Calculated properties

According to DFT (PBEsol), Ag4OBrI (I4mm) has a volume per atom of 20 Å³ per atom. According to DFT (PBEsol), Au1 Cu1 Zn1 Zr1 (F-43m) (remark: without LO-TO splitting) has a maximum zone-center phonon frequency (no LO-TO splitting) of 190 1/cm.